Computed values

Sr3In2As4 (space group C2/c), at 300 K by r2SCAN+rVV10 => force from third-order IFCs as % of that from second-order IFCs at classical thermal displacements 19, % of heat-carrying phonon scattering from 4ph processes 17, tunnelling contribution as a percentage of thermal conductivity 19
NaGaH3BP2O10 (space group C2/c), holes by HSE06 + spin-orbit coupling (remark: The holes are so heavy that they may hop rather than move in bands, which the calculation assumes) => thermoelectric power (TEP) at 900 K with doping of 1e+18 per cubic centimetre 881 μV K⁻¹, thermoelectric power (TEP) at 900 K with doping of 1e+19 per cubic centimetre 682 μV K⁻¹, thermoelectric power (TEP) at 900 K with doping of 1e+20 per cubic centimetre 484 μV K⁻¹, thermoelectric power (TEP) at 900 K with doping of 1e+21 per cubic centimetre 286 μV K⁻¹
RhPtZn2 (space group Fm-3m) by DFT (r2SCAN) => λep 0.10, partial λ of the lowest three phonon branches relative to λ_tot 49 %, superconducting transition temperature 0.00 K, Tc (anisotropic) 0.00 K, electronic heat capacity coefficient renormalised by electron-phonon coupling 3.1 mJ/(K² mol of formula units), density of states at the Fermi level for both spins 0.30 per eV per atom
calcium tungstate (space group P2/c, monoclinic), at 300 K by DFT (r2SCAN) => phonon thermal conductivity (κph) 3.1 W/(m·K), lattice thermal conductivity without isotope scattering 3.1 W/(m·K), phonon thermal conductivity for a grain size of 100 nm 2.7 W/(m·K), lattice thermal diffusivity (D_lat) 1.3 mm²/s, CV 2.43 MJ/(m³ K), mode-heat-capacity-weighted average anharmonic linewidth as a percentage of frequency 3.2 [experiment: CaWO4 (I41/a): thermal conductivity = 4.6 W/(m K) (single crystal)]